We ran r²SCAN+U on bavsiite (VBaSi2O7) and found that its mean spins with what they induce (V) is 1 μB.
When EuPb3 [Pm-3m] is calculated with r²SCAN+U, the mean spins with what they induce (Eu) is 7.09 μB.
We ran DFT (r2SCAN) on Cu2PbNaBr6 [C2/c] and found that its mean spins with what they induce (Cu) is 0.49 μB.
When Fr2CuCr4O14·2H2O [P-1] is calculated with r²SCAN+U, the mean spins with what they induce (Cu) is 1 μB.
We ran r²SCAN+U on V2SrF6 [P-31m] and found that its mean spins with what they induce (V) is 3 μB.
We ran DFT (r2SCAN) on IrMnCuO6 [P-1] and found that its mean spins with what they induce (Mn) is 2.82 μB and its mean spins with what they induce (Ir) is 2.37 μB.
When UNiBa2O6 [Fm-3m] is calculated with r²SCAN+U, the mean spins with what they induce (Ni) is 2 μB.
We ran r²SCAN+U on NiTlCs2OF5 [I4mm] and found that its mean spins with what they induce (Ni) is 2 μB.
When Cr4AlCuSe8 [F-43m] is calculated with DFT (r2SCAN), the mean spins with what they induce (Cr) is 3 μB.
When RuNi4Zr [F-43m] is calculated with DFT (r2SCAN), the mean spins with what they induce (Ni) is 0.43 μB and the mean spins with what they induce (Ru) is 0.94 μB.
We ran r²SCAN+U on SrCa2CrF8 [Pmmm] and found that its mean spins with what they induce (Cr) is 4 μB.
We ran DFT (r2SCAN) on MgMnAl9 [P63/mmc] and found that its mean spins with what they induce (Mn) is 1.92 μB.
We ran DFT (r2SCAN) on VLa2BaO5 [Immm] and found that its mean spins with what they induce (V) is 2.83 μB.
We ran DFT (r2SCAN) on Fe2Ba2Ge2N [C2/m] and found that its mean spins with what they induce (Fe) is 2.69 μB.
We ran DFT (r2SCAN) on InCu6NaO8 [Pm-3] and found that its mean spins with what they induce (Cu) is 0.73 μB.
We ran DFT (r2SCAN) on NiAgF2 [R-3m] and found that its mean spins with what they induce (Ni) is 1.96 μB.
When RuMgEuH6 [F-43m] is calculated with r²SCAN+U, the mean spins with what they induce (Eu) is 7 μB.
We ran DFT (r2SCAN) on Al3CuZr2 [R-3m] and found that its mean spins with what they induce (Zr) is 0.73 μB.
We ran r²SCAN+rVV10 on Pb3TcO6 [Cmc21] and found that its mean spins with what they induce (Tc) is 1 μB.
We ran r²SCAN+U+rVV10 on MoBr2Cl [Pmmn] and found that its mean spins with what they induce (Mo) is 3 μB.
We ran r²SCAN+U on FeGe2O4 [P4122] and found that its mean spins with what they induce (Fe) is 4 μB.
We ran DFT (r2SCAN) on LaCo4Ga8 [I4/mmm] and found that its mean spins with what they induce (Co) is 1.37 μB.
We ran r²SCAN+rVV10 on Sc2VTe4 [Cm] and found that its mean spins with what they induce (V) is 3 μB.
When AgSrF4 [C2/m] is calculated with DFT (r2SCAN), the mean spins with what they induce (Ag) is 1 μB.